PBEsol ΔSCF on r²SCAN+rVV10 geometries predicts that an O atom (in C2H6O3P; bonded to P; accepting 2 H bonds from O) of the adsorbed product of the step O-H* + PO(OMe)3 → O-PO(OMe)2* + MeOH on α-cristobalite SiO2 (101) with silanol number α_OH = 4.9 nm⁻² (single silanols) (coverage 0.61 × 10¹⁴ cm⁻²) (remark: its lab check passed, but had no case like this; the product may have lower forms) has an O 1s BE (vs. E_vac of the adsorbate-free surface, one-point calibration to experiment) of 537.51 eV and a XPS chemical shift of O 1s from the substrate component of -0.43 eV.

transition-state theory on HSE06-D3(BJ)//r²SCAN+rVV10 predicts that the reaction Ni(CO)4 → Ni(CO)3* + CO (neutral ligand's displacement) on hydroxylated m-HfO2(-111) (2.3 terminal OH nm⁻², 2.3 bridging OH nm⁻²) (surface cell area 1.31 nm²) (remark: not checked against measurements) has a log10 of the rate coefficient in s⁻¹ for crossing the barrier out of the adsorbed state at 300 °C of 3.7 and a log10 of the rate coefficient in s⁻¹ for crossing the barrier out of the adsorbed state at 400 °C of 5.1.